crystal & space group & system & measured & method & remark & result \\
\hline
MoGeO4 & Cmmm & (010) surface, 13.4 Å film & - & GGA-PBE & not the ground state; doubtful & net magnetic moment μ 0.2 μB/atom \\
Hg(11$\bar{2}$0) slab & P6$_3$/mmc, #194 & 21.1 Å thick layer & Hg (solid, R-3m): work function 4.49 eV & HSE03 & - & vacuum work function 4.8 eV \\
ordered Sc$_{0.6}$In$_{0.4}$N(110) slab & I4/mmm, #139 & 4.6 Å thick layer & - & r²SCAN & - & E$_{vac}$ − E$_{CBM}$ 3.4 eV \\
NaLiH4N2 & Fdd2 & (010) surface, 10.5 Å film & - & HSEsol & - & calculated smallest direct gap 3.572 eV \\